Formula & Symmetry & Method & Result \\
\hline
CaMnN2 & P2_1/c, no. 14 & PBEsol & bulk modulus 107 GPa \\
PbSnSe3 & Pnma & r²SCAN+rVV10 & shear modulus 11 GPa; Young's modulus 30 GPa \\
Mg3GaN3 & P2/m & r²SCAN & magnetic moment 0.00 μB/atom \\
Cd2GeTe4 & I-4, no. 82 & HSE06+D3 & magnetic moment 0.00 μB/atom \\